Calculated properties

Hf3PbO8 [Immm] | HSE06 (remark: doubtful: the cell and its end members may not have kept one structure) | PbO2–HfO2 mixing energy (P42/mnm endmembers as reference) 20.52 meV/atom